Calculated properties

The neutral tin vacancy in a sheet of Sn2HfF8 (33-atom supercell) was studied in HISS (remark: doubtful), where its conduction band minimum below the vacuum level equals 2.23 eV.
Within PET-MAD-S 1.6 (machine-learned potential), Mg2Pt3Pd8 in P-1, #2 is found to have a min. optical phonon freq. at Γ (imag. as negative) of 70.80 cm-1.